Calculated properties

At the DFT (r2SCAN) level, an As3≡Ga• dangling bond near the HfO₂/GaAs(110) interface (1.0 Å into the GaAs from interface 1, the upper (110) face of GaAs against HfO2, total charge 0, reaction: Ga-H → bare Ga + H in a nearby bond) (remark: one path at one site in one model; the bonds that change differ from those named; only H's modes are counted; not checked against measurements) shows a ΔZPE of the forward barrier for H of -0.050 eV, a zero-point vibrational energy (ZPVE) correction to the forward barrier height, deuterium case of -0.036 eV, a zero-point contribution to the barrier of the back reaction with hydrogen of -0.054 eV, a zero-point energy correction to the reverse barrier for deuterium of -0.038 eV, a reaction ZPE change, products minus reactants, with ¹H of 0.004 eV and a zero-point vibrational energy (ZPVE) correction to the energy of reaction, deuterium case of 0.003 eV. According to PBEsol on HSE06 geometries, a defect pair of nitrogen-site carbon and antisite silicon on the nitrogen sublattice (C_N–Si_N) in beta-Si₃N₄ (charge -1, spin 1/2, on the N site with 3 Si at a mean 1.73 Å and the N site with 3 Si at a mean 1.73 Å, about C1 symmetry, nucleus: Si with 3 N at 1.74 to 1.79 Å and 1 C at 1.86 Å, 2.79 Å from the atom with the most spin) (remark: this charge is never the stable one) has a Voronoi spin population of the atom of 0.067 electrons. According to PBE0-D3(BJ)/SMD//B3LYP-D4, Mo–O bond cleavage in MoO₂(OH)-OMoO₂OH (a cluster model of MoO₃) by HBr in aqueous solution (microsolvated by 3 additional H2O, c(preassociated etchant) = 1 mol/L, entering ligand first adds to the metal center) (remark: this method missed its lab check; the change with temperature is unreliable; the vibrations don't confirm a saddle; the metal has fewer neighbors than in many solids, so may react far more easily than its film; the metal may hold too few waters; ωB97M-V's barriers on metals are below measured ones; forms with a further bridge, which can be much lower, were left out) has a log10 of the Eyring rate constant per bond (s⁻¹) at 80 °C and 1 M preassociated etchant of 2.9. According to LAK + Landauer transport, the fcc-Au Σ13 symmetric tilt GB with boundary plane (510) and misorientation axis [001] (remark: the same calculation in r2SCAN missed its lab check) has a RA of 0.152 fΩ m², a mean electron reflectivity of 11.8 % and a Landauer conductance per unit area of 0.7757 ×10¹⁵ S/m². At the PBE0-D3(BJ)//ωB97X-D3(BJ) level, the gas-phase ion-pair formation e⁻ + WCl5(OSiMe3) → WCl5⁻ + OSiMe3⁺ (rearranged) + e⁻ (remark: not checked against measurements) shows a thermochemical onset at 0 K of 6.24 eV. At the PBEsol on r2SCAN geometries level, interstitial palladium diffusion in Ti₃SiC₂ (P6₃/mmc, no. 194) (remark: not checked against measurements) shows an activation energy for migration within the (001) plane of 0.20 eV and a highest saddle-point energy along the Pd diffusion path relative to bulk Pd of 0.71 eV. At the ωB97X-D3(BJ) level, the transition state of the gas-phase protolysis Ni(CH2CHCH2)Cp + CH3C(O)OH → Ni(CH2CHCH2)(CH3C(O)O) + CpH (on the singlet potential energy surface) shows an interatomic distance R(H-C) of the incipient bond of 1.41 angstrom and a MBO(H···C) for the bond being formed of 0.48. According to r2SCAN with semicore states, an O atom (bonded to 2 In and 2 Zn at 2.00 to 2.22 Å) in amorphous In-Zn-O with In:Zn = 2:1 (defect-free, melt-quenched sample 4) (remark: such values missed their lab check; a learned potential made the glass) has a ¹⁷O quadrupolar coupling constant C_Q of 1.87 MHz.